Calculated properties

Calculations on a Ga atom (bonded to 4 O; 3.37 Å from the defect) (the higher in coupling of 2 such) at interstitial H (charge -1; as a hydroxyl; nearest metals Ga at 2.5 Å, Ga at 2.5 Å, Zn at 2.6 Å, Zn at 3.0 Å and In at 3.3 Å) in non-crystalline InGaZnO₄ with HSE06 on r2SCAN geometries (remark: such values missed their lab check; a learned potential made the glass; it may ionize in a larger cell; metals trap two of the electrons, and in HSE06 such forms are almost never as stable as charge +1; includes a lasting rearrangement of the glass) yield a ⁷¹Ga quadrupolar coupling constant C_Q of 23.8 MHz.